Formula; Symmetry; System; Functional; Remark; ΔE_sub [eV]
hexagonal Au2Sb; #194; Sn incorporated on the Sb sublattice, on 1 of 8 sublattice sites; r2SCAN+D3(BJ); -; -0.3
monoclinic Mo3Al8; #12; Li incorporated on the Al sublattice (site 4 of 4), on 1 of 24 sublattice sites; optB88-vdW; doubtful: it includes the strain energy of another functional's geometry; 0.9
monoclinic Al7P4As3; #5; Sn incorporated on the P sublattice (site 2 of 2), on 1 of 8 sublattice sites; DFT (r2SCAN); -; 3.2
Heusler TaCo2Al; -; Li incorporated on the Al sublattice, on 1 of 8 sublattice sites; DFT (r2SCAN); -; 2.2
tetragonal Zr3NbCu2; #123; Ta incorporated on the Nb sublattice, on 1 of 4 sublattice sites; hybrid DFT (HSE06); doubtful: it includes the strain energy of another functional's geometry; -0.2
Hf5TiN6; P-6m2; Zr substituting for Hf (site 3 of 3), 1 in 20; DFT (PBEsol); -; -0.1
tetragonal Sc4Zn; #139; Ga incorporated on the Zn sublattice, on 1 of 5 sublattice sites; optPBE-vdW; -; -0.6
monoclinic Pt7NiSi8; #6; Au incorporated on the Pt sublattice (site 7 of 7), on 1 of 14 sublattice sites; DFT (r2SCAN); -; 2.0
orthorhombic FeNi5; #38; Au incorporated on the Fe sublattice, on 1 of 6 sublattice sites; PET-OMat-S (machine-learned potential); -; 0.9
BaGe7P12; R-3; Al substituting for Ge (6-fold site), 1 in 14; MACE-MPA-0 (machine-learned potential); -; -0.9
Li2MnBr5; Cm; Ni substituting for Mn, 1 in 4; PET-OMat-S (machine-learned potential); -; 1.8
tetragonal AuAg2S2; #139; N incorporated on the S sublattice, on 1 of 10 sublattice sites; rVV10; -; 3.2